Simulation summary

Compound, Case, Method, Remark, Result
amorphous InGaZnO4 with 6.9 OH groups/nm², "surface Ga atom (bonded to 4 O; 1.7 Å below the adsorbate-free surface's top heavy atom) beside the adsorbed product of the step O-In(acac)2* + H2O → O-In(OH)(acac)* + Hacac (earlier: In(acac)3 binds at O-H and loses acac as Hacac), coverage 0.86 per nm²", HSE06 ΔSCF on r2SCAN+rVV10 geometries, "its lab check passed, but had no case like this; one small patch, and a learned potential made the glass; the surface is metastable, as it has a lower form; its calibration, in a metal, may not carry over; the product may have lower forms", "Ga 2p3/2 BE (vs. E_vac of the adsorbate-free surface, one-point calibration to experiment) 1121.67 eV"
"hydroxylated rutile SnO2(110), with 4.7 terminal OH and 4.7 bridging OH per nm²", "Ga atom (in CH4GaO; bonded to O and C, and to 2 O of the surface) of the adsorbed product of the step O-GaMe2* + H2O → O-GaMe(OH)* + CH4 (earlier: GaMe3 binds at O-H and loses Me as CH4), coverage 0.78 per nm²", HSE06 ΔSCF on r2SCAN+rVV10 geometries, "its lab check passed, but had no case like this; its calibration, in a metal, may not carry over; the product may have lower forms", "Ga 2p3/2 BE (vs. E_vac of the adsorbate-free surface, one-point calibration to experiment) 1122.97 eV"
"SiO2(101) (α-cristobalite, single SiOH: 4.9 nm⁻²)", "Ga atom (in C2H7GaN; bonded to N and C, and to 2 O of the surface) of the adsorbed product of the step O-GaEt2* + NH3 → O-GaEt(NH2)* + C2H6 (earlier: GaEt3 binds at O-H and loses Et as C2H6), coverage 0.61 per nm²", PBEsol ΔSCF on r2SCAN+rVV10 geometries, "its lab check passed, but had no case like this; its calibration, in a metal, may not carry over; the product may have lower forms", "Ga 2p3/2 BE (vs. E_vac of the adsorbate-free surface, one-point calibration to experiment) 1123.36 eV"
bare (010) β-Ga2O3, "surface Ga atom (bonded to 5 O, and to O of the adsorbate; 1.6 Å below the adsorbate-free surface's top heavy atom) beside intact adsorbed acetic acid, coverage 0.73 per nm²", HSE06 ΔSCF on r2SCAN+rVV10 geometries, "its lab check passed, but had no case like this; the surface is metastable, as it has a lower form; its calibration, in a metal, may not carry over; at best metastable, as a reacted form is lower; a bond of the surface opens", "Ga 2p3/2 BE (vs. E_vac of the adsorbate-free surface, one-point calibration to experiment) 1123.26 eV"
bare Ta(110) slab, "Ga atom (in CH3Ga; bonded to C, and to 3 Ta of the surface) of reacted GaMe3 (split into CH3Ga (on Ta) and 2 × CH3 (on Ta)), coverage 0.81 per nm²", RPBE ΔSCF on r2SCAN+rVV10 geometries, "its lab check passed, but had no case like this; its calibration, in a metal, may not carry over; other products may be lower", Ga 2p3/2 core-level binding energy relative to E_F (calibrated against one experimental peak) 1116.01 eV
clean GaN(10-10) slab, "surface Ga atom (bonded to 3 N, and to O of the adsorbate; 0.1 Å below the adsorbate-free surface's top heavy atom) beside reacted AlMe2(OiPr) (split into C4H10AlO (on Ga and N) and CH3 (on Ga)), coverage 1.01 per nm²", HSE06 ΔSCF on r2SCAN+rVV10 geometries, "its lab check passed, but had no case like this; its calibration, in a metal, may not carry over; other products may be lower", "Ga 2p3/2 BE (vs. E_vac of the adsorbate-free surface, one-point calibration to experiment) 1121.86 eV"
"bare Ge(100), with buckled dimers (p(2×2))", "Ga atom (in C4H10Ga; bonded to 2 C, and to 2 Ge of the surface) of reacted GaEt3 (split into C4H10Ga (on Ge) and C2H5 (on Ge)), coverage 0.78 per nm²", r2SCAN ΔSCF on r2SCAN+rVV10 geometries, "its lab check passed, but had no case like this; its calibration, in a metal, may not carry over; other products may be lower", "Ga 2p3/2 BE (vs. E_vac of the adsorbate-free surface, one-point calibration to experiment) 1120.96 eV"
"(0001)-oriented wurtzite-phase ZnO, surface-hydroxylated to 5.6 bridging OH groups/nm²", "Ga atom (in C4H10Ga; bonded to 2 C, and to 2 O of the surface) of reacted GaEt3 (split into C4H10Ga (on O) and C2H5 (on Zn)), coverage 0.92 per nm²", HSE06 ΔSCF on r2SCAN+rVV10 geometries, "its lab check passed, but had no case like this; the slab has an unscreened polarization field; the slab's own field lowers the top's lines by roughly 0.2 eV against the substrate's; its calibration, in a metal, may not carry over; other products may be lower", "Ga 2p3/2 BE (vs. E_vac of the adsorbate-free surface, one-point calibration to experiment) 1119.77 eV"